Calculated properties

Cs$_{2}$CaGeCl$_{6}$ in Fm-3m, No. 225 was studied in an optimally tuned hybrid (PBE-based), where its tuned percentage of short-range HF exchange equals 43.0 % and its quadratic spread of the Wannier function used to tune the functional equals 1.58 Å².
tetragonal Sr$_{2}$ZnMoO$_{6}$ was studied in DFT (r2SCAN), where its total (electronic + ionic) dielectric constant equals 34.5.